Task: estimate the HSE result for tetragonal NpCo₂Ge₂ (space group I4/mmm, no. 139) (remark: doubtful: the cells may be in different spin or electronic states, so their differences needn't come from the stated change).
Answer: net magnetic moment 0.7 μB/atom

Task: estimate the HSE result for monoclinic MgCd₂Zn₃Te₆ (space group Cm, no. 8) (-1.5% (010) biaxial strain).
Answer: calculated smallest direct gap 1.865 eV